Calculated properties

Q: What does PBEsol+SOC give for cubic TaRh [#221] (lattice parameters set to ScRh values)?
A: The near-Fermi-level density of states (DOS, window half-width ≈ 0.2 eV) is 1.474 states/eV per atom.